formula & case & theory & remark & intrinsic E$_{c}$ from the steepest slope of the path (forward) [MV/cm] & intrinsic switching field from the maximum slope of the energy path, backward [MV/cm] \\
\hline
polar o-Hf$_{0.75}$Zr$_{0.25}$O$_{2}$ with 12.5% of the cations replaced by Y and 3.12% of the O sites left vacant as compensation & fully relaxed, one Hf$_{21}$Zr$_{7}$Y$_{4}$O$_{62}$ SQS, uniform shift-across (SA) switching path through Pbcm, O passing through the cation planes & r2SCAN+rVV10 & this method missed its lab check; real films switch at far lower fields & 22.1 & 29.9 \\
substoichiometric polar Pca2_1 ZrO$_{2}$ with uncompensated oxygen vacancies occupying 1.56% of the O sublattice & (111) orientation, 0% equibiaxial strain, Zr$_{32}$O$_{63}$ simulation cell, homogeneous P reversal via polar/spacer layer role exchange & DFT (PBEsol) & the same calculation in r2SCAN+rVV10 missed its lab check; real films switch at far lower fields & 11.0 & 9.0 \\
wurtzite GaN with Sr on 4.17% of the cation sites and Ge on 4.17% of the cation sites & stress-free, one quasi-random Ga44Sr2Ge2N48 cell, uniform polarization reversal through the layered hexagonal structure & DFT (PBEsol) & the same calculation in r2SCAN+rVV10 missed its lab check; real films switch at far lower fields & 40.7 & 41.2 \\
polar o-HfO$_{2}$ with 12.5% of the cations replaced by Y and 3.12% of the O sites left vacant as compensation & (001) film with ε$_{xx}$ = ε$_{yy}$ = -2% in the film plane, one Hf$_{28}$Y$_{4}$O$_{62}$ SQS supercell, homogeneous reversal via space group Pbcm, O atoms traversing the cation planes & r2SCAN+rVV10 & this method missed its lab check; real films switch at far lower fields & 22.1 & 18.3 \\
wurtzite Al0.75Sc0.25N with compensating vacancies on 2.08% of the cation sites and compensating vacancies on 2.08% of the N sites & stress-free, one quasi-random Al35Sc12N47 cell, uniform polarization reversal through the layered hexagonal structure & DFT-LDA & the same calculation in r2SCAN+rVV10 missed its lab check; real films switch at far lower fields & 9.6 & 10.8 \\
wurtzite AlN co-doped with Mg (8.33% of cation sites) and Hf (8.33% of cation sites) & (0001) thin film, in-plane biaxial strain -2%, one Al$_{40}$Mg$_{4}$Hf$_{4}$N$_{48}$ quasirandom supercell, homogeneous ferroelectric switching along the path through the planar h-BN-like configuration & DFT-LDA & the same calculation in r2SCAN+rVV10 missed its lab check; real films switch at far lower fields & 37.1 & 36.2 \\
polar o-Hf$_{0.75}$Zr$_{0.25}$O$_{2}$ with 3.12% of the cations replaced by Sr and 1.56% of the O sites left vacant as compensation & stress-free, one Hf$_{23}$Zr$_{8}$SrO$_{63}$ SQS, homogeneous ferroelectric reversal along the tetragonal-mediated path & DFT-LDA & the same calculation in r2SCAN+rVV10 missed its lab check; real films switch at far lower fields & 12.3 & 9.8 \\
polar o-ZrO$_{2}$ with 6.25% of the cations replaced by Eu and 1.56% of the O sites left vacant as compensation & fully relaxed at zero stress, one Zr$_{30}$Eu$_{2}$O$_{63}$ special quasirandom structure, uniform switching path that exchanges the polar and spacer layers & r2SCAN meta-GGA & the same calculation in r2SCAN+rVV10 missed its lab check; real films switch at far lower fields & 5.0 & 5.1 \\